1. clean monoclinic HfO2(001) slab, Cl atom (in AlCl2; bonded to Al, and to Hf of the surface) of reacted AlCl3 (split into AlCl2 (on Hf and O) and Cl (on Hf)), adsorbed at a surface density of 0.95 × 10¹⁴ per cm²: PBEsol ΔSCF on r2SCAN+rVV10 geometries (remark: its lab check passed, but had no case like this; the surface is metastable, as it has a lower form; other products may be lower) BE(Cl 2p3/2) relative to E_vac of the surface prior to adsorption (single-line experimental calibration) 204.46 eV
2. clean (0001) surface of cobalt, Cl atom (in Cl3OW; bonded to W, and to Co of the surface) of reacted WOCl4 (split into Cl3OW (on Co) and Cl (on Co)), adsorbed at a surface density of 1.19 × 10¹⁴ per cm²: r2SCAN ΔSCF on r2SCAN+rVV10 geometries (remark: its lab check passed, but had no case like this; other products may be lower) Cl 2p3/2 core-level binding energy relative to E_F (calibrated against one experimental peak) 198.73 eV
3. Si(100)-(2×1) slab with one OH at the same end of every dimer in a row and one H at the opposite end, Cl atom (in Cl4Si2; bonded to Si; one of 4 alike) of the adsorbed product of the step O-H* + O-Si(SiCl3)Cl2* → (O)2Si(SiCl3)Cl* + HCl (earlier: Si2Cl6 binds at O-H and loses Cl as HCl; SiCl3 = trichlorosilyl), adsorbed at a surface density of 0.85 × 10¹⁴ per cm²: PBEsol ΔSCF on r2SCAN+rVV10 geometries (remark: its lab check passed, but had no case like this; the surface is metastable, as it has a lower form; the product may have lower forms) BE(Cl 2p3/2) relative to E_vac of the surface prior to adsorption (single-line experimental calibration) 204.76 eV
4. Si0.5Ge0.5(100) with Si–OH and Ge–H on every dimer, alternating sides along the dimer row, Cl atom (bonded to B; one of 3 alike) of intact adsorbed BCl3, adsorbed at a surface density of 0.82 × 10¹⁴ per cm²: PBEsol ΔSCF on r2SCAN+rVV10 geometries (remark: its lab check passed, but had no case like this; one random arrangement of the alloy) BE(Cl 2p3/2) relative to E_vac of the surface prior to adsorption (single-line experimental calibration) 203.80 eV
5. β-Si3N4(0001) slab terminated by 6.0 NH2 and 6.0 NH per square nanometer of surface, Cl atom (in Cl3H5HfN3Ti; bonded to Ti; accepting 2 H bonds from N) of the adsorbed product of the step Hf-N-H* + TiCl4 → Hf-N-TiCl3* + HCl (earlier: HfCl4 binds at N-H and loses Cl as HCl, then NH3 replaces the grafted group's Cl with NH2, releasing HCl (three times)), adsorbed at a surface density of 0.67 × 10¹⁴ per cm²: r2SCAN ΔSCF on r2SCAN+rVV10 geometries (remark: its lab check passed, but had no case like this; the product may have lower forms) BE(Cl 2p3/2) relative to E_vac of the surface prior to adsorption (single-line experimental calibration) 201.26 eV
6. clean Cu2O(111) slab, Cl atom (bonded to Si, and to Cu of the surface) of intact adsorbed SiMe3Cl, adsorbed at a surface density of 0.81 × 10¹⁴ per cm²: HSE06 ΔSCF on r2SCAN+rVV10 geometries (remark: its lab check passed, but had no case like this; another termination may be more stable; the surface is metastable, as it has a lower form; includes a rearrangement of the slab; at best metastable, as a reacted form is lower) BE(Cl 2p3/2) relative to E_vac of the surface prior to adsorption (single-line experimental calibration) 205.63 eV
7. bare diamond(100) with an (2×1) reconstruction of symmetric dimers, Cl atom (in BCl2; bonded to B; one of 2 alike) of reacted BCl3 (split into BCl2 (on C) and Cl (on C)), adsorbed at a surface density of 0.99 × 10¹⁴ per cm²: HSE06 ΔSCF on r2SCAN+rVV10 geometries (remark: its lab check passed, but had no case like this; other products may be lower) BE(Cl 2p3/2) relative to E_vac of the surface prior to adsorption (single-line experimental calibration) 205.54 eV
8. hydroxylated monoclinic ZrO2(-111), with 4.5 bridging OH per nm², Cl atom (bonded to Si; accepting an H bond from O) of intact adsorbed SiCl4, coverage 0.75 per nm²: r2SCAN ΔSCF on r2SCAN+rVV10 geometries (remark: its lab check passed, but had no case like this; partly dissociated, with a bond stretched by over 18%; a bond of the surface opens) BE(Cl 2p3/2) relative to E_vac of the surface prior to adsorption (single-line experimental calibration) 203.32 eV
9. TaN(001)/m-HfO2(001)/TaN(001) stack, added Cl atom (bonded to 1 Ta at 2.48 Å and 2 Hf at 2.52 to 2.56 Å; 2.2 Å into the monoclinic HfO2(001) from the electrode's outer plane) at Cl on O's site (2.2 Å into the monoclinic HfO2(001) from the electrode's outer plane) in a stack: PBEsol ΔSCF on r2SCAN geometries (remark: atoms' shifts narrowly missed their lab check; one small model of the interface; the stack has a lower, rebuilt form; the oxide's binding energies are probably too high) Fermi-level-referenced Cl 2p3/2 binding energy (calibrated with one measured line) 200.81 eV
10. bare NiSi (010) substrate (Pnma axes, b < a, c), Cl atom (bonded to Al, and to Si of the surface) of intact adsorbed AlMeCl2, adsorbed at a surface density of 0.89 × 10¹⁴ per cm²: PBEsol ΔSCF on r2SCAN+rVV10 geometries (remark: its lab check passed, but had no case like this; the thin slab distorts; the surface is metastable, as it has a lower form; at best metastable, as a reacted form is lower) Cl 2p3/2 core-level binding energy relative to E_F (calibrated against one experimental peak) 199.48 eV
11. AlN(10-10) with one OH adsorbed at each top-layer Al site and one H at each top-layer N site, Cl atom (in Cl5Si2; bonded to Si; one of 5 alike) of the adsorbed product of the step O-H* + Si2Cl6 → O-Si(SiCl3)Cl2* + HCl (SiCl3 = trichlorosilyl), adsorbed at a surface density of 1.08 × 10¹⁴ per cm²: r2SCAN ΔSCF on r2SCAN+rVV10 geometries (remark: its lab check passed, but had no case like this; the surface is metastable, as it has a lower form; the product may have lower forms) BE(Cl 2p3/2) relative to E_vac of the surface prior to adsorption (single-line experimental calibration) 204.83 eV
12. (001)Ge/HfO2 structure, added Cl atom (bonded to 1 Ge at 2.22 Å and 1 Hf at 3.03 Å with an angle of 125°; 1.2 Å into the amorphous HfO2 from the interface) at a Ge dangling bond (backed by three Ge) with added Cl (charge 0; 0.2 Å into the amorphous HfO2 from the interface) in a stack: r2SCAN ΔSCF on HSE06 geometries (remark: atoms' shifts narrowly missed their lab check; one small model of the interface; includes a wider rearrangement of the stack) Ge-VBM-referenced Cl 2p3/2 binding energy E_b with single-line calibration to experiment 198.89 eV
13. hydroxylated α-Al2O3(0001) substrate with 5.1 × 10¹⁴ terminal and 5.1 × 10¹⁴ bridging OH groups per cm², Cl atom (bonded to Hf; one of 2 alike) of intact adsorbed HfCl4, adsorbed at a surface density of 0.73 × 10¹⁴ per cm²: HSE06 ΔSCF on r2SCAN+rVV10 geometries (remark: its lab check passed, but had no case like this; a bond of the surface opens) BE(Cl 2p3/2) relative to E_vac of the surface prior to adsorption (single-line experimental calibration) 204.60 eV
14. Ir(111), with a quarter layer of O in fcc hollows (2×2), Cl atom (bonded to Ge; 2.1 Å above the adsorbate-free surface's top heavy atom; one of 2 alike) of intact adsorbed GeCl4, coverage 0.98 per nm²: PBEsol ΔSCF on r2SCAN+rVV10 geometries (remark: its lab check passed, but had no case like this; at best metastable, as a reacted form is lower) Cl 2p3/2 core-level binding energy relative to E_F (calibrated against one experimental peak) 198.25 eV
15. clean InAs(110) slab, Cl atom (bonded to In of the surface) of the adsorbed product of the step HfCl4 → HfCl3* + Cl*, adsorbed at a surface density of 0.64 × 10¹⁴ per cm²: PBEsol ΔSCF on r2SCAN+rVV10 geometries (remark: its lab check passed, but had no case like this; the product may have lower forms) BE(Cl 2p3/2) relative to E_vac of the surface prior to adsorption (single-line experimental calibration) 202.44 eV
16. hydroxylated h-La2O3(0001) with 10.0 OH nm⁻², Cl atom (in Cl3Ti; bonded to Ti, and to La of the surface; accepting 2 H bonds from O; one of 2 alike) of the adsorbed product of the step O-H* + TiCl4 → O-TiCl3* + HCl, adsorbed at a surface density of 0.83 × 10¹⁴ per cm²: r2SCAN ΔSCF on r2SCAN+rVV10 geometries (remark: its lab check passed, but had no case like this; one of several forms of this termination; the surface is metastable, as it has a lower form; the product may have lower forms; a little less sure, as it converged slowly) BE(Cl 2p3/2) relative to E_vac of the surface prior to adsorption (single-line experimental calibration) 202.03 eV
17. hydroxylated α-cristobalite SiO2(101) (single silanols, 4.9 OH/nm²), Cl atom (bonded to Sn; accepting an H bond from O; one of 2 alike) of intact adsorbed SnCl2, adsorbed at a surface density of 0.61 × 10¹⁴ per cm²: HSE06 ΔSCF on r2SCAN+rVV10 geometries (remark: its lab check passed, but had no case like this) BE(Cl 2p3/2) relative to E_vac of the surface prior to adsorption (single-line experimental calibration) 204.35 eV
18. clean (100) surface of copper, Cl atom (in Cl2HSi; bonded to Si, and to Cu of the surface) of reacted SiHCl3 (split into Cl2HSi (on Cu) and Cl (on Cu)), adsorbed at a surface density of 0.99 × 10¹⁴ per cm²: r2SCAN ΔSCF on r2SCAN+rVV10 geometries (remark: its lab check passed, but had no case like this; other products may be lower) Cl 2p3/2 core-level binding energy relative to E_F (calibrated against one experimental peak) 198.97 eV
19. clean GaN(10-10) slab, Cl atom (bonded to Si, and to Ga of the surface; Cl-Si 2.48 Å, Cl-surface Ga 2.31 Å) of intact adsorbed Si2Cl6, adsorbed at a surface density of 1.01 × 10¹⁴ per cm²: HSE06 ΔSCF on r2SCAN+rVV10 geometries (remark: its lab check passed, but had no case like this; partly dissociated, with a bond stretched by over 18%; at best metastable, as a reacted form is lower) BE(Cl 2p3/2) relative to E_vac of the surface prior to adsorption (single-line experimental calibration) 203.97 eV
20. clean TiN(100) slab, Cl atom (bonded to Ti of the surface) of reacted SiMe2Cl2 (split into C2H6ClSi (on Ti) and Cl (on Ti)), adsorbed at a surface density of 0.86 × 10¹⁴ per cm²: RPBE ΔSCF on r2SCAN+rVV10 geometries (remark: its lab check passed, but had no case like this; other products may be lower) Cl 2p3/2 core-level binding energy relative to E_F (calibrated against one experimental peak) 198.04 eV
21. clean (0001) surface of ruthenium, Cl atom (in Cl4W; bonded to W, and to Ru of the surface; one of 3 alike) of reacted WCl6 (split into Cl4W (on Ru) and 2 × Cl (on Ru)), adsorbed at a surface density of 0.99 × 10¹⁴ per cm²: r2SCAN ΔSCF on r2SCAN+rVV10 geometries (remark: its lab check passed, but had no case like this; other products may be lower) Cl 2p3/2 core-level binding energy relative to E_F (calibrated against one experimental peak) 198.82 eV
22. fluorinated bixbyite In2O3(111) surface (3.4 bridging F/nm²), Cl atom (bonded to 2 In of the surface) of reacted SiMe3Cl (split into C3H9FSi (with F from the slab, with no bond to the surface) and Cl (on In)), adsorbed at a surface density of 0.56 × 10¹⁴ per cm²: PBEsol ΔSCF on r2SCAN+rVV10 geometries (remark: its lab check passed, but had no case like this; other products may be lower) BE(Cl 2p3/2) relative to E_vac of the surface prior to adsorption (single-line experimental calibration) 204.09 eV
23. clean (110) surface of tantalum, Cl atom (bonded to 4 Ta of the surface) of reacted TaCl5 (split into Cl3Ta (on Ta) and 2 × Cl (on Ta)), adsorbed at a surface density of 0.81 × 10¹⁴ per cm²: RPBE ΔSCF on r2SCAN+rVV10 geometries (remark: its lab check passed, but had no case like this; other products may be lower) Cl 2p3/2 core-level binding energy relative to E_F (calibrated against one experimental peak) 199.87 eV